{"compound": "Al13Co4", "space_group": "C2/m, No. 12", "method": "r2SCAN", "minimum Co–Al interatomic distance [Å]": 2.37, "Al–Al nearest-neighbor distance [Å]": 2.53}
{"compound": "Cs4BrClF2", "space_group": "P2/m, No. 10", "method": "r2SCAN+rVV10", "minimum Cs–F interatomic distance [Å]": 3.01, "minimum Cs–Cl interatomic distance [Å]": 3.44, "minimum Cs–Br interatomic distance [Å]": 3.48}
{"compound": "Li2CrPaSe4", "space_group": "P2/m", "method": "r2SCAN", "minimum Cr–Se interatomic distance [Å]": 2.64, "minimum Li–Se interatomic distance [Å]": 2.71, "minimum Pa–Se interatomic distance [Å]": 2.84}
{"compound": "Rb3Er(PO4)2", "space_group": "P-3m1", "method": "r2SCAN", "minimum P–O interatomic distance [Å]": 1.51, "minimum Er–O interatomic distance [Å]": 2.22, "minimum Rb–O interatomic distance [Å]": 2.72}
{"compound": "Cu3Rh2Sr", "space_group": "Cmcm, No. 63", "method": "r2SCAN", "minimum Rh–Cu interatomic distance [Å]": 2.51, "Cu–Cu nearest-neighbor distance [Å]": 2.54, "minimum Sr–Cu interatomic distance [Å]": 3.03}
{"compound": "C9H9CrNO7", "space_group": "Cc", "method": "r2SCAN+rVV10", "minimum N–H interatomic distance [Å]": 1.01, "minimum H–C interatomic distance [Å]": 1.09, "minimum C–O interatomic distance [Å]": 1.14, "minimum Cr–C interatomic distance [Å]": 1.83}
{"compound": "SnPd12Sb3", "space_group": "P4/mmm, No. 123", "method": "r2SCAN", "Pd–Pd nearest-neighbor distance [Å]": 2.83, "minimum Pd–Sb interatomic distance [Å]": 2.83, "minimum Pd–Sn interatomic distance [Å]": 2.83}
{"compound": "C16H12O5S", "space_group": "P-1", "method": "r2SCAN+rVV10", "minimum C–H interatomic distance [Å]": 1.08, "minimum C–O interatomic distance [Å]": 1.36, "C–C nearest-neighbor distance [Å]": 1.37, "minimum O–S interatomic distance [Å]": 1.44}
{"compound": "Co2PaCeP2", "space_group": "P-3m1, No. 164", "method": "r2SCAN", "minimum Co–P interatomic distance [Å]": 2.26, "minimum Pa–Co interatomic distance [Å]": 2.81, "minimum Ce–P interatomic distance [Å]": 2.94}
{"compound": "AuLa8Ge5", "space_group": "I-4, No. 82", "method": "r2SCAN", "minimum La–Ge interatomic distance [Å]": 3.06, "minimum La–Au interatomic distance [Å]": 3.08}
{"compound": "Mn2CrGeC", "space_group": "I4/mcm, No. 140", "method": "r2SCAN", "minimum Mn–C interatomic distance [Å]": 1.95, "minimum Cr–C interatomic distance [Å]": 2.09, "minimum Mn–Ge interatomic distance [Å]": 2.50}
{"compound": "MgCa6Ba", "space_group": "R-3m, No. 166", "method": "r2SCAN", "minimum Ca–Mg interatomic distance [Å]": 3.50, "Ca–Ca nearest-neighbor distance [Å]": 3.68, "minimum Ba–Ca interatomic distance [Å]": 3.92}
{"compound": "YSrBr5", "space_group": "P2_1/m, No. 11", "method": "r2SCAN+rVV10", "minimum Y–Br interatomic distance [Å]": 2.81, "minimum Sr–Br interatomic distance [Å]": 3.00}
{"compound": "Ta2LaGe2", "space_group": "I4/mmm, No. 139", "method": "r2SCAN", "Ge–Ge nearest-neighbor distance [Å]": 2.64, "minimum Ta–Ge interatomic distance [Å]": 2.69, "minimum La–Ge interatomic distance [Å]": 3.20}
{"compound": "ScCs2Se3", "space_group": "Cmcm, No. 63", "method": "r2SCAN+rVV10", "minimum Sc–Se interatomic distance [Å]": 2.48, "minimum Cs–Se interatomic distance [Å]": 3.64}
{"compound": "Zn3RhNi", "space_group": "Cmcm, No. 63", "method": "r2SCAN", "minimum Ni–Zn interatomic distance [Å]": 2.52, "minimum Rh–Zn interatomic distance [Å]": 2.52}
{"compound": "CoMn2Si", "space_group": "Pmmm, No. 47", "method": "r2SCAN", "minimum Mn–Co interatomic distance [Å]": 2.48, "minimum Mn–Si interatomic distance [Å]": 2.48}
{"compound": "PdCs2Po2", "space_group": "Immm, No. 71", "method": "r2SCAN+rVV10", "minimum Pd–Po interatomic distance [Å]": 2.75, "minimum Cs–Po interatomic distance [Å]": 3.86}
{"compound": "AlZn2Pt2PdHf3", "space_group": "Amm2, No. 38", "method": "r2SCAN", "minimum Pd–Al interatomic distance [Å]": 2.50, "minimum Pd–Zn interatomic distance [Å]": 2.59, "minimum Pt–Al interatomic distance [Å]": 2.65, "minimum Hf–Pt interatomic distance [Å]": 2.78}
{"compound": "TaMgLaSrO6", "space_group": "F-43m, No. 216", "method": "r2SCAN", "minimum Ta–O interatomic distance [Å]": 1.97, "minimum Mg–O interatomic distance [Å]": 2.01, "minimum La–O interatomic distance [Å]": 2.81, "minimum Sr–O interatomic distance [Å]": 2.81}
{"compound": "CuTl2LiSe2", "space_group": "Ibam, No. 72", "method": "r2SCAN+rVV10", "minimum Cu–Se interatomic distance [Å]": 2.51, "minimum Li–Se interatomic distance [Å]": 2.54, "minimum Tl–Se interatomic distance [Å]": 3.16}
{"compound": "Th2CeLi3Se6", "space_group": "C2/m, No. 12", "method": "r2SCAN", "minimum Li–Se interatomic distance [Å]": 2.81, "minimum Th–Se interatomic distance [Å]": 2.95, "minimum Ce–Se interatomic distance [Å]": 3.00}
{"compound": "WTl2KCl8", "space_group": "P2/m, No. 10", "method": "r2SCAN+U+rVV10", "minimum W–Cl interatomic distance [Å]": 2.29, "minimum Tl–Cl interatomic distance [Å]": 2.87, "minimum K–Cl interatomic distance [Å]": 3.13}
{"compound": "Y3PtGa5", "space_group": "P-62m", "method": "r2SCAN", "Ga–Ga nearest-neighbor distance [Å]": 2.70, "minimum Pt–Ga interatomic distance [Å]": 2.70, "minimum Y–Pt interatomic distance [Å]": 2.89}